* HfTiZr4Ga4 (P4/m): DFT (LDA) (remark: doubtful: it includes the strain energy of another functional's geometry) ΔE_mix vs. P4/mbm HfZr₂Ga₂ and P4/mbm TiZr₂Ga₂ 4.570 meV/atom